Relaxed structures from a DFT study of Ni on Ga's site at the Ga core of the 90° Shockley partial in GaP (F-43m)

They can include metastable forms and reference structures, such as a clean host or a free molecule. Learned potentials proposed many of the starting structures, and made any amorphous part.

The defect in the dipole's cell (Ga287NiP288, charge -2, net moment 1 μB), relaxed in r2SCAN:
576
Lattice="18.8726 -18.9398 0.0166 21.1277 18.9398 -0.0294 0 0 15.4207" pbc="T T T"
P 19.644 -16.178 0.017
Ga 21.851 -15.383 0.013
P 15.071 -13.015 0.018
P 21.751 -13.02 0.008
Ga 17.304 -12.223 0.017
P 10.56 -9.858 0.025
P 17.275 -9.855 0.01
Ga 19.507 -9.071 0.006
P 19.543 -6.706 0.004
Ga 28.356 -5.994 0.011
Ga 8.268 -5.868 0.019
Ga 21.772 -5.916 -0.001
P 28.394 -3.643 -0.004
P 34.808 -3.618 0.014
P 8.182 -3.508 0.015
Ga 3.657 -2.753 0.018
Ga 17.494 -2.746 -0.002
P 17.828 -0.399 -0.003
Ga 1.06 0.396 0.022
Ga 7.613 0.399 0.046
P 34.074 2.711 0.014
P 20.327 2.763 -0.009
P 13.775 2.946 0.001
Ga 15.969 3.601 0.025
Ga 22.569 3.56 -0.012
Ga 36.297 3.557 0.001
P 16.066 5.948 0.004
P 22.681 5.921 -0.005
P 29.433 5.862 0.03
Ga 18.263 6.721 -0.002
Ga 24.922 6.701 0
Ga 31.681 6.685 0.009
P 18.291 9.076 0.003
P 24.956 9.07 -0.001
Ga 13.871 9.813 0.018
Ga 20.498 9.868 -0.005
Ga 27.192 9.867 0.011
P 20.461 12.229 -0.006
P 27.167 12.237 -0.003
Ga 16.031 12.972 0.001
Ga 22.675 13.021 -0.009
P 22.567 15.381 -0.015
Ga 18.105 16.16 -0.008
P 3.308 -0.399 0.069
Ga 29.423 3.468 0.076
P 13.843 12.162 0.061
Ga 30.59 -2.886 0.171
Ga 13.405 0.649 0.239
P 31.095 -0.64 0.579
Ga 11.182 0.601 1.295
P 11.775 -3.421 1.788
P 33.328 -0.507 1.817
Ga 23.408 0.403 1.849
P 10.564 2.842 1.817
P 16.322 -16.173 1.948
Ga 18.538 -15.375 1.946
P 18.429 -13.014 1.94
P 25.05 -12.985 1.908
Ga 13.912 -12.255 1.948
Ga 20.648 -12.228 1.934
P 13.909 -9.865 1.938
P 20.612 -9.866 1.931
P 27.223 -9.868 1.907
Ga 29.448 -9.151 1.914
Ga 16.154 -9.065 1.939
Ga 22.828 -9.074 1.927
P 29.434 -6.813 1.924
P 16.194 -6.692 1.94
P 22.852 -6.716 1.926
P 9.452 -6.627 1.941
Ga 18.442 -5.91 1.934
Ga 25.069 -5.945 1.919
Ga 11.712 -5.805 1.876
P 25.156 -3.582 1.915
P 18.57 -3.546 1.936
Ga 27.37 -2.831 1.919
Ga 14.127 -2.684 1.903
Ga 20.817 -2.747 1.92
P 27.666 -0.469 1.861
P 21.142 -0.393 1.901
Ga 37.763 0.403 1.914
P 4.086 2.764 1.919
P 17.05 2.76 1.936
P 23.697 2.758 1.904
Ga 25.98 3.516 1.91
Ga 6.264 3.606 1.873
Ga 19.255 3.557 1.93
Ga 12.738 3.667 1.924
P 32.795 5.829 1.929
P 19.358 5.919 1.925
P 26.056 5.893 1.92
P 12.762 5.997 1.923
Ga 8.384 6.73 1.857
Ga 14.974 6.715 1.929
Ga 21.575 6.716 1.924
P 14.981 9.062 1.945
P 21.611 9.08 1.925
P 28.336 9.066 1.939
Ga 17.18 9.852 1.93
Ga 23.837 9.874 1.925
P 17.142 12.207 1.93
P 23.811 12.24 1.922
Ga 19.339 13.008 1.923
Ga 26.04 13.048 1.926
P 19.23 15.365 1.914
Ga 21.423 16.169 1.91
P 21.119 18.531 1.912
Ga 9.441 -9.023 1.955
Ga 31.622 -6.024 2.025
P 4.827 -3.527 1.952
Ga 33.738 -2.813 1.951
Ga 7.062 -2.678 1.98
P 14.639 -0.374 1.976
Ga 4.46 0.407 1.98
Ga 16.834 0.4 1.955
P 30.496 2.634 2.047
Ga 32.851 3.412 1.951
Ga 28.313 6.672 1.962
P 31.582 -3.687 2.122
P 6.745 -0.324 2.095
Ga 29.847 0.331 2.284
P 11.321 -0.344 3.522
Ga 26.588 0.378 3.742
Ga 34.428 0.372 3.727
Ga 23.957 -12.234 3.849
Ga 26.122 -9.117 3.838
P 26.118 -6.776 3.846
P 12.814 -6.629 3.836
Ga 28.339 -6.091 3.847
P 28.332 -3.771 3.833
P 21.888 -3.556 3.848
Ga 24.113 -2.769 3.84
Ga 10.763 -2.632 3.77
P 24.381 -0.411 3.819
P 36.704 -0.408 3.837
P 13.75 2.763 3.837
P 7.285 2.889 3.834
Ga 22.592 3.557 3.839
Ga 36.304 3.555 3.843
Ga 9.485 3.657 3.752
P 22.696 5.925 3.846
P 9.47 5.997 3.789
Ga 11.677 6.746 3.842
Ga 24.936 6.713 3.845
P 24.976 9.089 3.848
P 20.454 12.218 3.85
P 27.22 12.292 3.849
Ga 22.667 13.012 3.848
P 22.553 15.372 3.84
Ga 18.133 16.174 3.844
P 19.654 -16.175 3.871
Ga 21.862 -15.381 3.866
P 15.076 -13.018 3.871
P 21.75 -13.022 3.861
Ga 17.307 -12.225 3.866
P 10.559 -9.865 3.877
P 17.28 -9.86 3.863
P 23.911 -9.879 3.851
Ga 19.51 -9.075 3.859
Ga 12.793 -9.022 3.857
P 19.546 -6.712 3.857
Ga 15.081 -5.868 3.867
Ga 21.771 -5.917 3.852
Ga 8.338 -5.765 3.875
P 34.84 -3.604 3.87
P 15.18 -3.5 3.873
P 8.361 -3.354 3.877
Ga 3.635 -2.763 3.869
Ga 17.471 -2.736 3.863
P 3.309 -0.403 3.865
P 17.831 -0.391 3.914
Ga 1.081 0.402 3.851
Ga 13.534 0.39 3.89
Ga 20.082 0.405 3.862
P 27.075 2.709 3.864
P 34.074 2.729 3.862
P 20.354 2.762 3.851
Ga 15.954 3.543 3.854
P 29.429 5.849 3.913
P 16.044 5.906 3.857
Ga 18.252 6.695 3.852
Ga 31.681 6.675 3.859
P 11.665 9.082 3.852
P 18.281 9.056 3.853
Ga 13.884 9.814 3.876
Ga 20.49 9.857 3.852
Ga 27.217 9.903 3.858
P 13.865 12.153 3.91
Ga 16.045 12.982 3.863
Ga 29.412 3.45 3.966
Ga 30.454 -2.919 4.059
Ga 7.737 0.583 4.097
P 29.893 -0.611 4.593
Ga 9.955 0.581 5.163
P 27.818 -0.607 5.49
Ga 27.352 -2.914 5.744
P 33.469 -0.449 5.696
Ga 37.796 0.406 5.75
P 10.52 2.829 5.67
Ga 8.377 6.732 5.732
P 16.316 -16.174 5.804
Ga 18.537 -15.378 5.801
P 18.426 -13.015 5.797
P 25.042 -12.981 5.792
Ga 13.949 -12.212 5.796
Ga 20.647 -12.231 5.791
P 20.61 -9.868 5.788
P 27.222 -9.861 5.769
P 13.926 -9.838 5.783
Ga 16.169 -9.057 5.789
Ga 22.825 -9.079 5.778
Ga 29.438 -9.116 5.796
Ga 9.44 -9.027 5.803
P 29.432 -6.778 5.8
P 16.206 -6.692 5.783
P 22.847 -6.721 5.78
P 9.45 -6.632 5.801
Ga 25.066 -5.963 5.775
Ga 18.451 -5.912 5.784
Ga 11.708 -5.812 5.783
P 4.803 -3.553 5.79
P 18.578 -3.552 5.781
P 25.139 -3.608 5.772
P 11.762 -3.423 5.78
Ga 20.823 -2.752 5.777
Ga 33.742 -2.815 5.786
Ga 7.022 -2.694 5.786
Ga 14.086 -2.673 5.824
P 21.146 -0.399 5.786
Ga 4.299 0.398 5.826
Ga 16.682 0.406 5.834
Ga 23.372 0.417 5.761
P 4.066 2.766 5.785
P 17.028 2.758 5.787
P 23.681 2.769 5.777
Ga 19.251 3.546 5.776
Ga 25.947 3.549 5.765
Ga 32.936 3.541 5.805
Ga 6.246 3.61 5.782
Ga 12.726 3.576 5.752
P 12.75 5.933 5.759
P 19.355 5.913 5.779
P 26.044 5.917 5.781
P 32.844 5.912 5.788
Ga 14.96 6.693 5.786
Ga 21.576 6.706 5.774
Ga 28.3 6.696 5.813
P 14.976 9.045 5.801
P 21.609 9.071 5.778
P 28.33 9.08 5.792
Ga 17.181 9.834 5.782
Ga 23.835 9.861 5.776
P 17.151 12.187 5.78
P 23.802 12.226 5.774
Ga 19.345 13.006 5.78
Ga 26.029 13.029 5.771
P 19.241 15.367 5.773
Ga 21.435 16.175 5.774
P 21.168 18.542 5.769
Ga 31.639 -6.033 5.852
P 31.609 -3.691 5.921
P 6.487 -0.381 5.856
P 14.39 -0.327 5.945
P 30.696 2.696 5.91
Ga 31.314 0.395 6.181
P 9.799 -0.37 7.37
Ga 10.404 -2.659 7.619
P 24.538 -0.407 7.62
Ga 26.845 0.384 7.552
Ga 34.541 0.366 7.595
Ga 9.492 3.627 7.614
P 19.649 -16.175 7.734
Ga 21.854 -15.378 7.729
P 15.074 -13.011 7.729
P 21.754 -13.014 7.72
Ga 17.308 -12.221 7.726
Ga 23.952 -12.191 7.709
P 10.558 -9.854 7.735
P 17.278 -9.854 7.721
P 23.924 -9.839 7.708
Ga 19.51 -9.07 7.717
Ga 26.143 -9.075 7.698
Ga 12.802 -9.045 7.714
P 12.841 -6.668 7.692
P 19.545 -6.705 7.716
P 26.161 -6.719 7.705
Ga 28.38 -5.967 7.724
Ga 8.265 -5.871 7.729
Ga 15.1 -5.893 7.714
Ga 21.774 -5.915 7.709
P 28.442 -3.598 7.712
P 34.832 -3.641 7.706
P 8.177 -3.512 7.727
P 15.226 -3.535 7.712
P 21.896 -3.549 7.706
Ga 3.66 -2.754 7.733
Ga 17.494 -2.75 7.712
Ga 24.127 -2.755 7.692
P 17.83 -0.402 7.715
P 36.754 -0.418 7.684
Ga 20.057 0.407 7.695
P 27.113 2.732 7.665
P 34.085 2.715 7.725
P 7.33 2.776 7.689
P 20.33 2.763 7.712
P 13.814 2.884 7.689
Ga 16.002 3.606 7.714
Ga 22.571 3.562 7.702
Ga 36.312 3.564 7.711
P 22.681 5.923 7.708
P 29.433 5.864 7.738
P 9.463 5.97 7.653
P 16.07 5.95 7.715
Ga 11.677 6.71 7.688
Ga 18.272 6.722 7.709
Ga 24.921 6.703 7.71
Ga 31.679 6.691 7.714
P 11.667 9.05 7.693
P 18.292 9.077 7.713
P 24.955 9.071 7.71
Ga 13.876 9.812 7.732
Ga 20.501 9.866 7.708
Ga 27.191 9.866 7.72
P 20.464 12.227 7.708
P 27.165 12.236 7.707
Ga 16.047 12.95 7.705
Ga 22.678 13.019 7.705
P 22.571 15.379 7.702
Ga 18.125 16.152 7.7
P 3.321 -0.399 7.795
Ga 1.082 0.401 7.754
Ga 7.597 0.393 7.76
Ga 29.424 3.47 7.78
P 13.85 12.16 7.767
Ga 30.665 -2.893 7.909
Ga 13.388 0.59 7.942
P 31.268 -0.599 8.428
Ga 11.163 0.594 9.005
P 33.318 -0.595 9.373
P 11.773 -3.419 9.503
P 27.689 -0.463 9.544
P 10.547 2.836 9.518
P 25.046 -12.981 9.621
Ga 20.65 -12.227 9.647
P 13.909 -9.863 9.648
P 20.614 -9.864 9.642
P 27.22 -9.865 9.621
Ga 29.447 -9.157 9.643
Ga 22.83 -9.072 9.639
P 29.432 -6.818 9.639
P 22.857 -6.713 9.635
Ga 18.442 -5.91 9.645
Ga 25.075 -5.941 9.63
Ga 11.711 -5.804 9.587
P 25.164 -3.577 9.621
P 18.569 -3.546 9.649
Ga 33.748 -2.918 9.647
Ga 27.38 -2.826 9.629
Ga 14.124 -2.68 9.619
Ga 20.816 -2.746 9.63
P 21.141 -0.393 9.615
Ga 23.405 0.405 9.559
Ga 37.755 0.408 9.63
P 4.079 2.763 9.637
P 23.695 2.759 9.618
Ga 32.839 3.43 9.647
Ga 25.978 3.519 9.621
Ga 6.251 3.611 9.602
Ga 19.236 3.557 9.643
Ga 12.721 3.66 9.591
P 32.793 5.839 9.635
P 19.353 5.919 9.64
P 26.054 5.895 9.631
P 12.757 5.991 9.63
Ga 8.378 6.734 9.586
Ga 14.97 6.709 9.646
Ga 21.572 6.714 9.637
P 21.61 9.078 9.638
P 28.335 9.068 9.647
Ga 17.18 9.846 9.644
Ga 23.836 9.872 9.638
P 17.143 12.201 9.646
P 23.811 12.238 9.636
Ga 19.34 13.003 9.637
Ga 26.041 13.046 9.639
P 19.23 15.362 9.631
Ga 21.424 16.169 9.626
P 21.112 18.531 9.632
P 16.326 -16.17 9.661
Ga 18.545 -15.372 9.661
P 18.43 -13.012 9.652
Ga 13.914 -12.251 9.656
Ga 16.155 -9.065 9.651
Ga 9.44 -9.022 9.665
P 16.195 -6.692 9.654
P 9.451 -6.627 9.652
Ga 31.627 -6.063 9.74
P 4.828 -3.529 9.667
Ga 7.062 -2.678 9.696
P 14.63 -0.369 9.697
Ga 4.468 0.408 9.703
Ga 16.824 0.406 9.664
P 17.02 2.767 9.654
Ga 28.311 6.676 9.669
P 14.98 9.056 9.656
P 6.752 -0.323 9.819
P 30.487 2.653 9.76
P 31.585 -3.725 9.858
Ga 29.847 0.356 10.036
P 11.312 -0.337 11.232
Ga 26.6 0.375 11.44
P 12.814 -6.627 11.547
P 28.325 -3.778 11.542
Ga 24.113 -2.769 11.544
Ga 10.758 -2.623 11.483
P 24.389 -0.41 11.52
P 36.593 -0.414 11.495
Ga 34.29 0.378 11.475
P 13.645 2.82 11.543
P 7.297 2.896 11.545
Ga 36.297 3.549 11.549
Ga 9.509 3.645 11.496
P 9.478 5.989 11.498
P 19.654 -16.176 11.586
Ga 21.862 -15.381 11.585
P 15.067 -13.024 11.58
P 21.749 -13.023 11.574
Ga 17.302 -12.23 11.578
Ga 23.956 -12.235 11.566
P 10.559 -9.863 11.587
P 17.277 -9.864 11.574
P 23.91 -9.881 11.564
Ga 19.508 -9.077 11.569
Ga 26.121 -9.121 11.555
Ga 12.793 -9.02 11.568
P 26.115 -6.779 11.558
P 19.545 -6.713 11.567
Ga 28.337 -6.099 11.564
Ga 15.08 -5.862 11.579
Ga 21.771 -5.918 11.561
Ga 8.339 -5.766 11.586
P 21.888 -3.556 11.554
P 34.824 -3.613 11.602
P 15.178 -3.493 11.588
P 8.361 -3.357 11.589
Ga 3.634 -2.763 11.583
Ga 17.468 -2.729 11.574
P 3.305 -0.404 11.581
P 17.822 -0.383 11.626
Ga 1.074 0.401 11.568
Ga 20.074 0.406 11.573
Ga 13.515 0.451 11.595
P 27.074 2.71 11.571
P 34.048 2.734 11.558
P 20.338 2.763 11.563
Ga 15.871 3.538 11.569
Ga 22.581 3.555 11.551
P 16.031 5.902 11.574
P 22.693 5.923 11.558
P 29.425 5.861 11.621
Ga 11.703 6.697 11.599
Ga 18.236 6.691 11.567
Ga 24.934 6.711 11.558
Ga 31.679 6.678 11.571
P 11.669 9.047 11.566
P 18.276 9.053 11.569
P 24.976 9.087 11.56
Ga 13.88 9.793 11.595
Ga 20.485 9.854 11.566
Ga 27.217 9.902 11.569
P 13.863 12.131 11.628
P 20.451 12.216 11.565
P 27.221 12.29 11.56
Ga 16.038 12.967 11.581
Ga 22.665 13.011 11.56
P 22.551 15.371 11.555
Ga 18.112 16.168 11.551
Ga 29.401 3.47 11.681
Ga 30.443 -2.929 11.782
Ga 7.759 0.595 11.817
P 29.863 -0.617 12.274
Ga 9.989 0.652 12.884
P 27.805 -0.619 13.197
P 10.664 2.869 13.349
P 33.392 -0.449 13.448
Ga 37.715 0.397 13.444
Ga 8.389 6.719 13.442
P 16.3 -16.178 13.509
Ga 18.527 -15.385 13.51
P 18.419 -13.021 13.508
P 25.048 -12.985 13.504
Ga 13.945 -12.215 13.508
Ga 20.641 -12.236 13.502
P 20.605 -9.873 13.499
P 27.223 -9.873 13.48
P 13.925 -9.84 13.493
Ga 16.167 -9.057 13.499
Ga 22.82 -9.083 13.489
Ga 29.443 -9.137 13.505
Ga 9.441 -9.027 13.515
P 29.425 -6.798 13.512
P 16.206 -6.692 13.492
P 22.841 -6.726 13.49
P 9.451 -6.631 13.512
Ga 25.058 -5.969 13.485
Ga 18.45 -5.91 13.493
Ga 11.708 -5.806 13.493
P 4.804 -3.554 13.501
P 18.579 -3.55 13.489
P 25.123 -3.614 13.478
P 11.762 -3.417 13.489
Ga 27.335 -2.928 13.454
Ga 20.824 -2.752 13.485
Ga 33.707 -2.811 13.516
Ga 7.024 -2.693 13.496
Ga 14.081 -2.646 13.533
P 21.15 -0.4 13.491
Ga 4.31 0.397 13.534
Ga 16.665 0.42 13.544
Ga 23.38 0.413 13.468
P 4.077 2.765 13.498
P 16.989 2.77 13.498
P 23.679 2.766 13.483
Ni 12.814 3.514 13.485
Ga 19.218 3.545 13.484
Ga 25.947 3.545 13.477
Ga 32.916 3.535 13.524
Ga 6.261 3.606 13.496
P 12.749 5.772 13.468
P 19.347 5.911 13.49
P 26.045 5.913 13.492
P 32.841 5.908 13.497
Ga 14.906 6.658 13.502
Ga 21.569 6.703 13.485
Ga 28.299 6.698 13.528
P 14.967 9.021 13.518
P 21.607 9.068 13.489
P 28.33 9.082 13.504
Ga 17.166 9.826 13.497
Ga 23.833 9.859 13.487
P 17.14 12.186 13.501
P 23.802 12.224 13.484
Ga 19.333 13.007 13.49
Ga 26.029 13.028 13.482
P 19.223 15.372 13.483
Ga 21.42 16.176 13.48
P 21.112 18.54 13.459
Ga 31.628 -6.046 13.564
P 31.585 -3.711 13.637
P 6.499 -0.38 13.566
P 30.675 2.707 13.611
P 14.371 -0.296 13.651
Ga 31.203 0.394 13.897
P 9.816 -0.354 15.078
Ga 10.408 -2.646 15.325
P 24.542 -0.41 15.331
Ga 26.855 0.376 15.273
Ga 9.563 3.612 15.276
Ga 23.95 -12.2 15.417
P 23.916 -9.85 15.418
Ga 26.135 -9.091 15.405
Ga 12.802 -9.045 15.425
P 12.842 -6.667 15.4
P 26.142 -6.74 15.415
Ga 15.1 -5.889 15.421
P 21.894 -3.55 15.416
P 15.225 -3.529 15.413
Ga 24.125 -2.758 15.404
P 36.714 -0.415 15.399
Ga 34.477 0.346 15.39
Ga 20.058 0.407 15.401
P 27.114 2.727 15.376
P 7.375 2.781 15.392
P 9.48 5.958 15.361
Ga 11.709 6.67 15.353
P 11.674 9.024 15.4
